Calculated properties

Compound & System & Theory & Remark & Result \\
\hline
gas-phase reaction Y(EtCp)3 + H2O → Y(EtCp)2(OH) + EtCpH & - & PBE0-D3(BJ) & not checked against measurements & reaction enthalpy at 298 K 18.0 kJ mol⁻¹; molar reaction entropy Δ_rS_m at 298 K and 1 bar 55 J/(mol K) \\
gas-phase oxidative-addition pathway from Ru(C$_6$H$_6$) + HCl to RuH(C$_6$H$_6$)Cl & - & PBE0-D3(BJ)//ωB97X-D3(BJ) (ωB97X-V for some structures) & the same calculation in ωB97M-V missed its lab check on transition metals' reaction enthalpies & enthalpy of reaction at 298 K -222.9 kJ mol⁻¹ \\
gas-phase reaction Mo(CH2CHCH2)Cp(CO)2 → MoCp(CO)2 + CH2CHCH2 & - & PBE0-D3(BJ) & not checked against measurements; a ground state's spin is unsure & reaction enthalpy at 298 K 329.3 kJ mol⁻¹; ΔrS at 298 K, 1 bar 204 J/(mol K) \\
reaction of Ga(C$_2$H$_5$)$_3$ with N$_2$H$_4$ to form Ga(NH$_2$NH)(C$_2$H$_5$)$_2$ and C$_2$H$_6$ in the gas phase & - & PBE0-D3(BJ)//ωB97X-D3(BJ) & - & enthalpy of reaction at 298 K -67.6 kJ mol⁻¹ \\
gas-phase reaction SiCl3(NMe2) → SiHCl3 + MeN=CH2 & - & ωB97M-V//PBE0-D3(BJ) & not checked against measurements & reaction enthalpy at 298 K 169.4 kJ mol⁻¹; reaction Gibbs free energy at 298 K and 1 bar 121 kJ mol⁻¹; reaction Gibbs free energy at 500 K and 1 bar 87 kJ mol⁻¹; reaction Gibbs free energy at 700 K and 1 bar 53 kJ mol⁻¹ \\
the gas-phase reaction RuI3 → RuI2 + I & - & r²SCAN-D4//PBE0-D3(BJ) & not checked against measurements; spin-orbit coupling is treated only roughly & reaction enthalpy at 298 K 192.5 kJ mol⁻¹ \\
gas-phase reaction PCl3 + H2O → PCl2(OH) + HCl & - & ωB97M(2)//PBE0-D3(BJ) & not checked against measurements & reaction enthalpy at 298 K -27.1 kJ mol⁻¹ \\
gas-phase silylation Nb((CH3)3CN)(N(CH3)2)3 + SiH4 → Nb((CH3)3CN)(N(CH3)2)2(SiH3) + HN(CH3)2 & - & ωB97M-V//ωB97X-D3(BJ) & not checked against measurements & enthalpy of reaction at 298 K 71.6 kJ mol⁻¹; Gibbs free energy of the products relative to the reactants at 100 °C and 1 bar 49.6 kJ mol⁻¹; Gibbs free energy of the products relative to the reactants at 200 °C and 1 bar 43.8 kJ mol⁻¹; Gibbs free energy of the products relative to the reactants at 300 °C and 1 bar 38.0 kJ mol⁻¹; Gibbs free energy of the products relative to the reactants at 400 °C and 1 bar 32.3 kJ mol⁻¹ \\
gas-phase reaction Si(CH3)3(N(C(CH3)(NCH(CH3)2))(CH(CH3)2)) → Si(CH3)3(N(C(CH3)(NCHCH3))(CH(CH3)2)) + CH3 & - & r²SCAN-D4//PBE0-D3(BJ) & not checked against measurements & reaction enthalpy at 298 K 268.9 kJ mol⁻¹ \\
gas-phase protolysis Rh(C2H4)2Cp + HI → Rh(C2H4)2I + CpH & - & PW6B95-D3(BJ)//ωB97X-D3(BJ) & the same calculation in ωB97M-V missed its lab check on transition metals' reaction enthalpies & enthalpy of reaction at 298 K 62.8 kJ mol⁻¹ \\
reaction of SiH$_3$N(CH$_3$)$_2$ with CH$_3$OH to form SiH$_3$OCH$_3$ and HN(CH$_3$)$_2$ in the gas phase & - & r²SCAN-D4//ωB97X-D3(BJ) & - & enthalpy of reaction at 298 K -42.5 kJ mol⁻¹ \\
gas-phase reaction ScEt3 + H2O → ScEt2(OH) + C2H6 & - & CCSD(T)//PBE0-D3(BJ) & not checked against measurements & reaction enthalpy at 298 K -196.9 kJ mol⁻¹ \\
gas-phase reaction IrCp(chd) + H2 → IrH(chd) + CpH & chd: 1,3-cyclohexadiene & PBE0-D3(BJ) & not checked against measurements & reaction enthalpy at 298 K 244.0 kJ mol⁻¹; molar reaction entropy Δ_rS_m at 298 K and 1 bar 75 J/(mol K) \\
gas-phase reaction Si(OEt)4 + NH3 → Si(NH2)(OEt)3 + EtOH & - & ωB97M(2)//PBE0-D3(BJ) & not checked against measurements & reaction enthalpy at 298 K 51.3 kJ mol⁻¹ \\
the gas-phase reaction Al(C2H5)2(acac) → AlH(C2H5)(acac) + C2H4 & acac: acetylacetonate & rev-vdW-DF2//PBE0-D3(BJ) & not checked against measurements & reaction enthalpy at 298 K 113.9 kJ mol⁻¹ \\
gas-phase reaction In(OMe)3 + NH3 → In(NH2)(OMe)2 + MeOH & - & PBE0-D3(BJ) & not checked against measurements & reaction enthalpy at 298 K 7.1 kJ mol⁻¹; molar reaction entropy Δ_rS_m at 298 K and 1 bar 19 J/(mol K) \\
gas-phase reaction RhO2 → Rh + O2 & - & PBE0-D3(BJ) & not checked against measurements; spin-orbit coupling is treated only roughly; a ground state's spin is unsure & reaction enthalpy at 298 K 279.9 kJ mol⁻¹; ΔrS at 298 K, 1 bar 116 J/(mol K) \\
gas-phase reaction Hf(CH3O)3Cp + Si(NH2)4 → Hf(NHSi(NH2)3)(CH3O)3 + CpH & second reactant: a molecular model of an amino group; surface modeled: silicon nitride & r²SCAN-D4//ωB97X-D3(BJ) & not checked against measurements; the new group bends back onto the metal, which a surface may not allow & enthalpy of reaction at 298 K 30.6 kJ mol⁻¹ \\
gas-phase reaction Ta(NtBu)(NEt2)3 → Ta(NtBu)(NHEt)(NEt2)2 + C2H4 & - & ωB97M-V//PBE0-D3(BJ) & not checked against measurements & reaction enthalpy at 298 K 78.0 kJ mol⁻¹; reaction Gibbs free energy at 298 K and 1 bar 24 kJ mol⁻¹; reaction Gibbs free energy at 500 K and 1 bar -14 kJ mol⁻¹; reaction Gibbs free energy at 700 K and 1 bar -51 kJ mol⁻¹ \\
the gas-phase reaction IrF3 + SiH4 → IrHF2 + SiH3F & - & PBE0-D3(BJ) & not checked against measurements & reaction enthalpy at 298 K -211.5 kJ mol⁻¹; molar reaction entropy Δ_rS_m at 298 K and 1 bar 7 J/(mol K) \\
gas-phase reaction SiI3N(C(CH3)(NCH3))(CH3) → SiI3NHCH3 + CH3NCCH2 & - & RPBE//PBE0-D3(BJ) & not checked against measurements & reaction enthalpy at 298 K 96.9 kJ mol⁻¹ \\
gas-phase reaction AlMe2(OiPr) + NH3 → AlMe2(NH2) + iPrOH & - & r²SCAN-D4//PBE0-D3(BJ) & not checked against measurements & reaction enthalpy at 298 K 44.7 kJ mol⁻¹ \\
the gas-phase reaction Sn(NMe2)4 + H2S → Sn(NMe2)3(SH) + HNMe2 & - & ωB97M-V//PBE0-D3(BJ) & not checked against measurements & reaction enthalpy at 298 K -60.8 kJ mol⁻¹; reaction Gibbs free energy at 298 K and 1 bar -74 kJ mol⁻¹; reaction Gibbs free energy at 500 K and 1 bar -83 kJ mol⁻¹; reaction Gibbs free energy at 700 K and 1 bar -92 kJ mol⁻¹ \\
the gas-phase oxidative addition CoCp(CO) + N2H4 → Co(NH2)2Cp(CO) & - & PBE0-D3(BJ)//ωB97X-D3(BJ) & the same calculation in ωB97M-V missed its lab check on transition metals' reaction enthalpies & enthalpy of reaction at 298 K -20.5 kJ mol⁻¹ \\
gas-phase reaction SiMe2(OMe)2 + NH3 → SiMe(NH2)(OMe)2 + CH4 & - & CCSD(T)//PBE0-D3(BJ) & - & reaction enthalpy at 298 K -66.8 kJ mol⁻¹ \\
gas-phase abstraction reaction of InF$_3$ with CH$_3$ to give InF$_2$ and CH$_3$F & - & PBE0-D3(BJ)//ωB97X-D3(BJ) & - & enthalpy of reaction at 298 K -47.5 kJ mol⁻¹ \\
vapor-phase ligand metathesis of HfF$_4$ with Si$_2$H$_6$ giving HfHF$_3$ and SiH$_3$SiH$_2$F & - & PW6B95-D3(BJ)//ωB97X-D3(BJ) & not checked against measurements & enthalpy of reaction at 298 K 97.9 kJ mol⁻¹ \\
the gas-phase reaction Rh2Cl2(PF3)4 → Rh2Cl2(PF3)3 + PF3 & - & ωB97M(2)//PBE0-D3(BJ) & not checked against measurements & reaction enthalpy at 298 K 216.3 kJ mol⁻¹ \\
gas-phase reaction MoO2HBr → MoO2 + HBr & - & ωB97M-V//PBE0-D3(BJ) & not checked against measurements & reaction enthalpy at 298 K 303.1 kJ mol⁻¹; reaction Gibbs free energy at 298 K and 1 bar 259 kJ mol⁻¹; reaction Gibbs free energy at 500 K and 1 bar 229 kJ mol⁻¹; reaction Gibbs free energy at 700 K and 1 bar 200 kJ mol⁻¹ \\
reaction ZnCl$_2$(g) + Si$_2$H$_6$(g) → Zn(SiH$_3$)Cl(g) + SiH$_3$Cl(g) & - & r²SCAN-D4//ωB97X-D3(BJ) & not checked against measurements & enthalpy of reaction at 298 K -4.1 kJ mol⁻¹ \\
gas-phase reaction Rh(Me-amd)(C2H4)2 + NH3 → Rh(NH2)(C2H4)2 + HMe-amd & Me-amd: N,N'-dimethylacetamidinato & ωB97M(2)//PBE0-D3(BJ) & not checked against measurements & reaction enthalpy at 298 K 142.9 kJ mol⁻¹ \\
the gas-phase reaction PH2(tBu) → PH + isobutane & - & PBE0-D3(BJ) & not checked against measurements & reaction enthalpy at 298 K 194.1 kJ mol⁻¹; molar reaction entropy Δ_rS_m at 298 K and 1 bar 148 J/(mol K) \\